cubic Na3Sb (space group Fm-3m), -1% uniaxial strain along [001]; revM06; calculated bandgap energy: 2.68 eV; vs experiment: unstrained Na3Sb (α, P63/mmc): band gap 1.1 eV
NiSi (space group Pmmn), +3% shear strain between [010] and [100]; r²SCAN; lowest zone-center optical phonon frequency (negative if imaginary): 180.2 cm⁻¹